Zn2AlIn3Si2N8 (C2) by HSE -> energy of mixing ΔE_mix (reference states: ZnAl2SiN4 and ZnIn2SiN4, both in space group I-42m) 13.82 meV per atom